{"formula": "low-cristobalite SiO2(101) with 4.9 single silanol groups per square nanometre", "case": "reaction O-Hf(OMe)3* + H2O + H2O → O-Hf(OH)(OMe)2* + MeOH + H2O (co-reactant's ligand exchange; following O-H* + Hf(OMe)4 → O-Hf(OMe)3* + MeOH; the grafted Hf is bonded to one O and one OH of the surface), surface supercell of 1.63 nm²", "xc": "ωB97M-V//r2SCAN+rVV10", "remark": "r2SCAN+rVV10 missed its lab check on barriers; a lower path may exist", "activation barrier (from the adsorbed state) [eV]": 0.65, "transition-state energy (relative to the separated reactants) [eV]": -1.12, "reverse barrier (from the adsorbed products) [eV]": 0.33, "overall barrier (largest rise from any state to a later one, desorption included) [eV]": 1.80}
{"formula": "dimerized silicon (100)-(2×1) with one Si–H bond per dimer atom", "case": "reaction Si-H* + TaCl5 → Si-TaCl4* + HCl (ligand exchange on a hydrogen-ended surface), simulation cell of area 1.18 nm²", "xc": "HSE06-D3(BJ)//r2SCAN+rVV10", "remark": "not checked against measurements", "activation barrier (from the adsorbed state) [eV]": 1.26, "transition-state energy (relative to the separated reactants) [eV]": 0.26, "reverse barrier (from the adsorbed products) [eV]": 0.25, "overall barrier (largest rise from any state to a later one, desorption included) [eV]": 1.26}